{"formula": "Cd6S3Se2Te", "sg": "Cm", "xc": "GGA-PBEsol", "formation enthalpy [eV atom⁻¹]": -0.54}
{"formula": "Si2CSn", "sg": "Pmm2", "xc": "GGA-PBE", "formation enthalpy [eV atom⁻¹]": 0.45}
{"formula": "half-Heusler BiCoHf", "sg": "F-43m", "xc": "PET-OMat-S (machine-learned potential)", "formation enthalpy [eV atom⁻¹]": -0.34}
{"formula": "SnS2", "sg": "Fd-3m", "xc": "GGA-PBE", "remark": "doubtful: it includes the strain energy of another functional's geometry", "formation enthalpy [eV atom⁻¹]": -0.35, "observed": "SnS2 (P-3m1): formation enthalpy -167.4 kJ/mol (298 K)"}
{"formula": "Pb6Se3TeS2", "sg": "P2", "xc": "GGA-PBEsol", "formation enthalpy [eV atom⁻¹]": -0.50}
{"formula": "ZrLu3S4", "sg": "Pm-3m", "xc": "SevenNet-0 (machine-learned potential)", "formation enthalpy [eV atom⁻¹]": -1.74}
{"formula": "ReWNb2Zr2", "sg": "C2/m", "xc": "PBE+rVV10L", "remark": "doubtful: it includes the strain energy of another functional's geometry", "formation enthalpy [eV atom⁻¹]": -0.17}
{"formula": "L12 Fe3Pt", "xc": "PET-OMat-S (machine-learned potential)", "formation enthalpy [eV atom⁻¹]": -0.08}
{"formula": "Zr2Hf4CS5", "sg": "Cm", "xc": "GGA-PBE", "formation enthalpy [eV atom⁻¹]": -1.36}
{"formula": "Ga2GeSiO7", "sg": "Cm", "xc": "r²SCAN", "formation enthalpy [eV atom⁻¹]": -2.21}
{"formula": "Ni6PtPd", "sg": "Pmm2", "xc": "r²SCAN", "remark": "doubtful: it includes the strain energy of another functional's geometry", "formation enthalpy [eV atom⁻¹]": 0.01}
{"formula": "ordered In0.4Ga0.4Al0.2Sb", "sg": "R3m", "xc": "TPSS", "remark": "doubtful: it includes the strain energy of another functional's geometry", "formation enthalpy [eV atom⁻¹]": -0.08}